Calculated properties

compound  space group  case  method  remark  result
3C-SiC  F-43m  Fe on Si's site, net spin 2 μB at charge +2 and 1 μB at charge +1  HISS  the spin is unsure; such barriers missed their lab check, and real ones can be far lower  hole capture barrier E_b (classical, CCD, initial charge state q = +1) 0.00 eV; Marcus hole-capture barrier, q = +1 0.00 eV
La2Hf2O7 in non-crystalline form  -  reaction La-O + HF → La-F + H-O of one molecule with one La-O bond, site-averaged over 3 representative bonds  rev-vdW-DF2 on r2SCAN+rVV10 geometries  the same calculation in r2SCAN+rVV10 missed its lab check on reaction energies; a learned potential made the glass; the search is unsure in glasses with a metal; at some sites the attacked bond doesn't fully break  E(product) − E(empty glass) − E(free molecule) -0.61 eV
HCl(a) → Cl(a) + H(a) dissociation step on the Al-terminated Ni2Al3(10-11) facet  -  -  harmonic transition-state theory on RPBE//rev-vdW-DF2  -  log₁₀ of the forward rate constant k_f (s⁻¹) at 200 °C 11.9; log₁₀ of the forward rate constant k_f (s⁻¹) at 300 °C 11.9; log₁₀ of the forward rate constant k_f (s⁻¹) at 400 °C 11.9; log10 of the reverse rate constant in s⁻¹ at 300 °C, per site at unit coverages -5.6; log10 of the reactive sticking coefficient at 300 °C -2.0
ZnSnO3 in non-crystalline form  -  reaction Sn-O + HF → Sn-F + H-O of one molecule with one Sn-O bond, for cleavage of one typical Sn–O bond of length 1.96 Å, Sn center bound to 5 O, departing O bound to 1 Sn and 2 Zn, angles at O of 110° and 112° to the bond  PBE0-D3(BJ) on r2SCAN+rVV10 geometries  the same calculation in r2SCAN+rVV10 missed its lab check on reaction energies; a learned potential made the glass; other bonds change too; the search is unsure in glasses with a metal; the molecule falls apart with no barrier; the attacked bond doesn't fully break; includes a lasting rearrangement of the glass  E(product) − E(empty glass) − E(free molecule) -0.61 eV
MoTe2 (2H polytype, P63/mmc) containing 5.4×10²⁰ F atoms per cm³ on 2.08% of its Te lattice sites  -  layered bulk, q = 0 dopants in a periodic supercell, cell fixed at the host r2SCAN+rVV10 lattice, dopant site m, spin-orbit coupling not included  TASK on r2SCAN+rVV10 geometries  not checked against measurements; another form is close in energy, and other methods may prefer it  computed lowest unoccupied minus highest occupied band energy in the doped supercell over the k-point set 0.655 eV
InAs(110) (clean surface)  -  C atom (in C6H18HfN3; bonded to 3 H and N; one of 6 alike) of the adsorbed product of the step Hf(NMe2)4 → Hf(NMe2)3* + NMe2*, surface coverage 0.64 nm⁻²  PBEsol ΔSCF on r2SCAN+rVV10 geometries  not checked against measurements; the product may have lower forms  core-level C 1s binding-energy shift relative to C bonded to 3 H and N in gaseous Hf(NMe2)4, a mean over 8 such atoms -0.57 eV
hexagonal AlN (P63mc) with O substituting for 6.25% of the N atoms (3.0×10²¹ cm⁻³)  -  periodic charge-neutral doping, pristine r2SCAN lattice constants, SOC not included  r2SCAN  the same calculation in HSE06 missed its lab check; the sampled k-points may miss some valleys  blue shift of the absorption edge of the undoped host at the same electron concentration in jellium 1.084 eV; optical effective mass for the same electron doping modelled by a uniform neutralising background instead of dopants 0.546 m_0; Drude plasma frequency of the pristine host with the same electron concentration and a uniform compensating background 2.75 eV
NH4⁺-assisted cleavage by F⁻ of the Si–Ge bond in a Si(GeH3)3-GeH3 cluster representing SiGe in water  -  3 additional explicit water molecules, 1 M preassociated etchant, associative pathway  r2SCAN-D4/SMD//B3LYP-D4  this method missed its lab check; ωB97M-V's barriers for Ge and SiGe are far above those from measured etch rates  free energy of activation ΔG_act (25 °C, max. rise from reactants or any prior minimum) 115.2 kJ mol⁻¹; log10 of the per-bond transition state theory rate in s⁻¹ at 25 °C with 1 M preformed etchant complex -7.4
the gas-phase oxidative addition IrCl3 + SiH2Cl2 → IrH(SiHCl2)Cl3  -  -  PBE0-D3(BJ)//ωB97X-D3(BJ)  the same calculation in ωB97M-V missed its lab check on transition metals' reaction enthalpies; a species has a lower, rearranged form; strong spin-orbit coupling is left out; a species is a high-lying triplet, not what would really form  enthalpy change from reactants to products at 298 K -116.6 kJ mol⁻¹
Zn2SnO4 (P4122) with 25% Ti substitution for Sn (3.1×10²¹ cm⁻³)  -  periodic charge-neutral doping, pristine r2SCAN lattice constants, SOC not included  TASK on r2SCAN geometries  not checked against measurements  ΔE_VBM (doped minus undoped, host cores aligned) 0.003 eV; retained spectral weight at the valence band maximum (VBM) 96 %; projection of the VBM state onto Ti 0.3 %; CBM shift upon doping, with host-core alignment 0.343 eV; spectral weight retained by the conduction band edge 90 %; Ti contribution to the conduction band minimum 1.9 %
aqueous oxidation of the Si-Sb bond of SiH2(OH)-SbH2 (a cluster model of antimony-doped silicon) by peracetic acid with HF  -  one-step oxidation mechanism, with 3 additional explicit waters, etchant as a preformed complex at 1 M  ωB97M-V/SMD//B3LYP-D4  this method missed its lab check  electronic energy ΔE of the prereaction complex referenced to the free reactants -35.5 kJ mol⁻¹; electronic energy of the transition state relative to the separated reactants (Si-O forms, Sb-O forms, Si-Sb breaks, O-O breaks and 5 H transfers) 22.4 kJ/mol; ΔE_elec of the product complex vs. separated reactants -491.7 kJ mol⁻¹
bilayer of GaSe-type Ga2SSe (S-Ga-Ga-Se from the bottom) on H-MoTe2 in AbA CbbC stacking  -  atomic planes listed from the bottom, A/B/C for anions, layers strained to share one in-plane unit cell  optB86b-vdW  not checked against measurements  computed band gap 0.97 eV
CH2CCH on Al-terminated NiAl(100)  -  -  RPBE//rev-vdW-DF2  the same calculation in rev-vdW-DF2 missed its lab check  formation energy relative to CH4(g) and H2(g) 3.13 eV
pre-reaction complex of the gas-phase ligand exchange ScBr3 + SiCl(CH3)3 → ScBr2Cl + SiBr(CH3)3  -  S = 0  ωB97X-D3(BJ)  -  S_rel (298 K, 1 bar, separated reactants as zero) -156.1 J/(mol K); Hirshfeld charge of the first reactant fragment -0.32 e
niobium(III) nitride  P-6m2, no. 187  chlorine diffusing interstitially, ground state Cl_N with the N atom pushed out, slow direction lying in (001)  r2SCAN+rVV10 + harmonic transition-state theory on rescaled r2SCAN geometries and vibrations  not checked against measurements; the small cell strains the interstitial, raising its energy; the small cell strains the saddle, raising its energy; a lower path may have been missed; most of the impurity would be trapped at vacancies, so a measured diffusivity would be lower; reaching this path from the most stable site may cost more  log₁₀[D(100 °C)/(m² s⁻¹)] -62.8; log₁₀[D(400 °C)/(m² s⁻¹)] -37.8; log₁₀[D(800 °C)/(m² s⁻¹)] -26.2; activation energy for diffusion from the Arrhenius slope at 400 °C 4.16 eV; log₁₀ of the diffusivity prefactor in m²/s at 400 °C -6.6
cubic diamond (carbon)  -  ruthenium at a substitutional site (Ru_{C}), charge +1, spin 1/2, about D2d symmetry, nucleus: C with 4 C at 1.54 to 1.56 Å, 2.96 Å from the atom with the most spin, mean of 8 alike  r2SCAN on HSE06 geometries  not a gapped ground state in this method  Voronoi atomic spin population ρ 0.001 electrons
Ti2N  P42/mnm  B trapped at a vacancy of N, B next to 6 Ti, including the vacancy's formation, B taken from B2H6 with release of H2, removed N referred to the pure element  r2SCAN+rVV10 on rescaled r2SCAN geometries  not checked against measurements  solution energy without ZPE correction 3.34 eV; solution energy including r2SCAN zero-point energy 3.01 eV
amorphous InGaZnO4  -  Ga atom (bonded to 6 O; 3.90 Å from the defect) at an O vacancy with one H 2.6 Å away (charge -1; as H on metal; the missing O was bonded to 1 In, 1 Ga and 1 Zn; the metals nearest to the vacant site are In at 1.5 Å, Ga at 1.6 Å, Ga at 2.6 Å, Ga at 3.5 Å and Ga at 3.6 Å)  r2SCAN  such values missed their lab check; a learned potential made the glass; the structure isn't a minimum in HSE06; metals trap two of the electrons, and in HSE06 such forms are almost never as stable as charge +1  ⁷¹Ga quadrupole coupling constant (C_Q) 11.7 MHz; EFG tensor asymmetry 0.58
interstitial O in the Si2N2O/Si(001) interface region  -  1.8 Å on the Si side of interface 2, coordinated by 2 Si at charge 0 and by 2 Si at charge -2  HISS  one site in one model; one charge is only metastable; the same calculation in HSE06 missed its lab check  thermodynamic transition level ε(0/-1) relative to the Si valence band maximum 4.37 eV; thermodynamic transition level ε(0/-2) relative to the Si valence band maximum 2.64 eV
the reaction Al(CH3)3* → Al(CH3)2* + CH3* on Al-terminated γ-TiAl(110) precovered with 8.8 Cl per nm²  -  1.37 nm² cell  r2SCAN+rVV10//rev-vdW-DF2  the same calculation in rev-vdW-DF2 missed its lab check on clean surfaces' barriers; the layer has a lower arrangement that the search missed; the surface itself rearranges; counts from the reactant's rearranged layer; the search may have missed a lower arrangement of the layer; may include a further rebuilding of the surface; the layer is metastable; any barrier to entering the layer is left out; the slab's lower magnetic state isn't used  saddle-point energy with respect to the gaseous reactant -0.33 eV
the reactant complex of the gas-phase protolysis MoOF4 + H2O2 → MoO(OOH)F3 + HF  -  singlet  ωB97M-V//ωB97X-D3(BJ)  not checked against measurements  298 K enthalpy referenced to the isolated reactants -60.4 kJ mol⁻¹
the gas-phase reaction Ti(NHMe)(OMe)3 → Ti(OMe)3 + NHMe  -  -  a collision-limit estimate on ωB97M-V//PBE0-D3(BJ)  not checked against measurements  upper-limit estimate of log10(k_∞ / s⁻¹) at T = 200 °C -13.4; upper-limit estimate of log10(k_∞ / s⁻¹) at T = 300 °C -7.7; upper-limit estimate of log10(k_∞ / s⁻¹) at T = 400 °C -3.7
tungsten(IV) sulfide  P63/mmc, no. 194  2H, uniaxial tensile stress along [10-10]  r2SCAN+rVV10  -  transverse strain along [-12-10] at 15% tensile strain -2.8 %; transverse strain along [-12-10] at 17.5% tensile strain -3.2 %; transverse strain along [-12-10] at 20% tensile strain -3.6 %; transverse strain along [-12-10] at 22.5% tensile strain -3.9 %; transverse strain along [-12-10] at 25% tensile strain -4.3 %; transverse strain along [-12-10] at 27.5% tensile strain -4.6 %
H2O2* → 2 OH* reaction on the (111) facet of Rh carrying 1.9 EtCp ligands per nm²  -  surface cell area 1.57 nm²  harmonic transition-state theory on RPBE//rev-vdW-DF2  -  log₁₀ of the forward rate constant k_f (s⁻¹) at 200 °C 9.0; log₁₀ of the forward rate constant k_f (s⁻¹) at 300 °C 9.7; log₁₀ of the forward rate constant k_f (s⁻¹) at 400 °C 10.1; log10 of the reverse rate constant in s⁻¹ at 300 °C, per site at unit coverages -8.5
freestanding (0001)-oriented film of wurtzite AlN (P63mc, 6 cation layers thick)  -  2×2 cell, with 1 × (Cl⁻ added on the positive face and H⁺ added on the negative face) per 33 Å² cell, faces named by its polarization as cut  r2SCAN+rVV10  not checked against measurements; the film left that phase as it relaxed, and what it became depends on the search  layer-averaged cation Bader charge (cation layer 1, numbered from the positive face of the polarisation) 2.40 e; layer-averaged cation Bader charge (cation layer 2, numbered from the positive face of the polarisation) 2.42 e; layer-averaged cation Bader charge (cation layer 3, numbered from the positive face of the polarisation) 2.42 e; layer-averaged cation Bader charge (cation layer 4, numbered from the positive face of the polarisation) 2.42 e; layer-averaged cation Bader charge (cation layer 5, numbered from the positive face of the polarisation) 2.42 e; layer-averaged cation Bader charge (cation layer 6, numbered from the positive face of the polarisation) 2.40 e
OH/H-terminated Si0.5Ge0.5(100) (OH on Si and H on Ge of each dimer, alternating sides along the row)  -  surface Si atom (bonded to H, Si and 2 Ge; 1.6 Å below the adsorbate-free surface's top heavy atom) beside reacted SiHCl3 (split into Cl3HOSi (with OH from the slab, with no bond to the surface) and H (on Si)), surface coverage 0.82 nm⁻²  PBEsol ΔSCF on r2SCAN+rVV10 geometries  its lab check passed, but had no case like this; one random arrangement of the alloy; other products may be lower  E_B(Si 2p3/2) (adsorbate-free surface E_vac = 0, calibrated to one experimental line) 103.86 eV; XPS chemical shift of Si 2p3/2 from the substrate component 0.10 eV
amorphous Al2O3 with 7.2×10¹⁴ F atoms/cm²  -  ligand transfer F* + NbCl5 → Cl* + NbFCl4, which hands Cl to a top Al atom (originally bonded to 2 O and 2 F), 1.11 nm² surface cell  RPBE//r2SCAN+rVV10  r2SCAN+rVV10 missed its lab check on barriers; a higher saddle may lie on the way; one patch of a glass that a learned potential made; the surface is metastable, as it has a lower form  activation barrier relative to the adsorbed state 0.60 eV; TS energy relative to separated reactants 0.55 eV; reverse activation energy from the adsorbed products 0.07 eV; overall activation barrier including product desorption (maximum energy increase from any state to a subsequent one) 0.60 eV
H at an O vacancy site in amorphous In Sn oxide with In and Sn in the atomic ratio 5:1  -  In–H–In bridge in charge state +1, bonds of 1.93 and 2.04 Å, min. H···O separation 2.62 Å  r2SCAN  a learned potential made the glass; this method's wavenumbers just missed their lab check  frequency of the highest harmonic H mode 1242 cm-1; Bader charge on H -0.49 e
otherwise adsorbate-free Ge(001)-(2×1)  -  reaction NH* → N* + H* (decomposition of an adsorbed fragment; the group's H moves to a surface Ge atom that is two bonds from its site) bridging the two atoms of one dimer (Ge and Ge), 2.56 nm² surface cell  HSE06-D3(BJ)//r2SCAN+rVV10  not checked against measurements; a state with two lone dangling bonds may have a lower, spin-polarized form; other bonds change too; the surface rearranged as it relaxed  reaction energy (ΔE_rxn) 0.74 eV
hydroxylated monoclinic HfO2(-111), with 2.3 terminal OH and 2.3 bridging OH per nm²  -  band of the bend of OH bonded to two Hf (the 4th highest in wavenumber of 4 such; one mode per cell) at the reacting site after the step O-H* + Si(nPr)Cl3 → O-Si(nPr)Cl2* + HCl, 1.3 nm² cell  rev-vdW-DF2  not checked against measurements; the product may have lower forms  surface-normal component of the infrared intensity per cell 0.2 km/mol
wurtzite zinc monoxide  -  vacancy–lithium complex (V_{Zn}–Li_{Zn}), charge -1, spin 1, about C1 symmetry, nucleus: Li with 4 O at 1.92 to 1.99 Å, part of the defect, 1.99 Å from the atom with the most spin  HSE06  -  smallest-magnitude principal value of the ⁷Li hyperfine tensor 1.44 MHz; ⁷Li A-tensor eigenvalue with the second-largest absolute value -2.51 MHz; largest-magnitude principal component of the ⁷Li HFC tensor -3.33 MHz
Si dangling bond back-bonded to one Ge, one O and one Si near the interface of HfO2/SiO2 on Si0.75Ge0.25(001) pseudomorphically strained to Si  -  0.6 Å into the Si0.75Ge0.25 from interface 1, the upper (001) face of Si0.75Ge0.25 against SiO2, total charge 0, reaction: Si-H + H2S → Si-SH + H2  HSE06 + transition-state theory with a kT/h prefactor  one path at one site in one model; the molecule starts bonded to another atom; an end point may not be fully relaxed; the reactants have a lower arrangement; not checked against measurements  log10(k_f/s⁻¹) with zero-point energy correction at 125 °C -30.7; log10(k_f/s⁻¹) with zero-point energy correction at 400 °C -12.6